Computed values

Calculations on trigonal Sc2AlN3 (scandium aluminum nitride) (P-3m1, #164) with DFT (PBE) yield a relative permittivity ε_r (electronic contribution, averaged over directions) of 9.291 and a mean long-wavelength refractive index of 3.048.
With MACE-MPA-0 (machine-learned potential), we obtain for tetragonal CaMgNb2P4 (calcium magnesium niobium phosphide) (P4/mmm, #123) a lowest Γ-point phonon frequency excluding acoustic modes (imaginary reported as negative) of -86.21 1/cm.
Calculations on rhombohedral BiAlO3 (R3c) (at 2.5 GPa) with DFT (PBEsol) yield a calculated band gap of 2.79 eV.
With DFT (PBE), we obtain for tetrataenite (FeNi) (+1% strain applied along the [100] axis) an electronic density of states near the Fermi level (within about 0.2 eV) of 0.641 states/eV per atom, a mean magnitude of the group velocity on the Fermi surface of 4.494 10⁵ m/s, a spin polarization around the Fermi energy of -48.44 %, a largest atomic spin magnetic moment of 2.656 μ_B, a strain energy of 1.016 meV atom⁻¹ and a uniaxial stress (tension positive) of 2.924 GPa. In the lab, unstrained Fe0.5Ni0.5 (alloy, Fm-3m) shows an ordered moment of 2.6 μB (for Fe, neutron diffraction and magnetometry).
With DFT (PBE), we obtain for hexagonal ZrCrN2 (zirconium chromium nitride) (P-6m2, #187) (remark: not the ground state) an electronic density of states near the Fermi level (within about 0.2 eV) of 0.458 states/eV per atom, a mean magnitude of the group velocity on the Fermi surface of 4.040 10⁵ m/s, a spin polarization around the Fermi energy of 19.11 % and a largest atomic spin magnetic moment of 2.774 μ_B.
Calculations on CdZnF4 (Cmmm) (-1% uniaxial strain along [100]) with PET-OMAD-S+D3(BJ) (machine-learned potential) yield an atomic volume of 13.2 Å^3/atom.
With rev-vdW-DF2, we obtain for monoclinic SnGe3S2Se2 (Pm, #6) (+2.4% strain applied along the [010] axis) an electron effective mass of 0.23 m_e.
With PBE+D3(BJ), we obtain for TiPtS2Se2 (Pm) a polycrystalline shear modulus in the Voigt-Reuss-Hill approximation of 29.01 GPa, a VRH Young's modulus of 71.95 GPa and a Voigt-Reuss-Hill Poisson ratio ν_VRH of 0.240.